DFT results

baddeleyite-type HfO2, Ca(Hf)-Ta(Hf) complex, charge -2, spin 1/2, about C1 symmetry, nucleus: Hf with 7 O at 2.06 to 2.25 Å, 3.43 Å from the atom with the most spin | PBEsol on HSE06 geometries (remark: hardly checked against measurements for such a metal; the isotropic part lacks core polarization) | A_iso(¹⁷⁷Hf) 13.1 MHz | ¹⁷⁷Hf anisotropic hyperfine parameter b (A∥ = a + 2b) 0.68 MHz